Simulation summary

With SG4, we obtain for rocksalt hafnium(IV) carbide (+3% biaxial strain in the (111) plane) an average DOS within approximately ±0.2 eV of the Fermi level of 0.151 states/eV per atom, a mean Fermi velocity ⟨v_F⟩ of 5.843 10⁵ m/s, a strain energy of 35.48 meV atom⁻¹ and a mean in-plane stress (negative in compression) of 14.85 GPa.

With HSE06 hybrid DFT, we obtain for MgYScPt₂ [I4̄m2] (+1.5% biaxial strain in the (001) plane, other dimensions held) an average DOS within approximately ±0.2 eV of the Fermi level of 0.522 states/eV per atom, a strain energy of 5.756 meV atom⁻¹ and a mean in-plane stress (negative in compression) of 2.885 GPa.

With MS-PBEl, we obtain for TiNiAs [P6₃/mmc] (remark: doubtful: it relaxed to a cell whose proportions differ from the given one's by over 8%) an average DOS within approximately ±0.2 eV of the Fermi level of 0.801 states/eV per atom.

Calculations on dihafnium nitride [I4₁/amd] with DFT (PBEsol) yield an average DOS within approximately ±0.2 eV of the Fermi level of 0.416 states/eV per atom.

Calculations on Zr₂CoNi [P2₁/m] (at 12 GPa) with r2SCAN-L yield an average DOS within approximately ±0.2 eV of the Fermi level of 0.774 states/eV per atom.

With DFT (PBEsol), we obtain for LiZrIn₆ [P4/mmm] an average DOS within approximately ±0.2 eV of the Fermi level of 0.395 states/eV per atom.

Calculations on ZrMoS₂Te₂ [P6̄m2] with r2SCAN+rVV10 yield an average DOS within approximately ±0.2 eV of the Fermi level of 0.552 states/eV per atom and a largest local magnetic moment (spin contribution) of 0.018 Bohr magnetons.

With HSEsol, we obtain for Ba2Ag2In [Immm] an average DOS within approximately ±0.2 eV of the Fermi level of 0.582 states/eV per atom.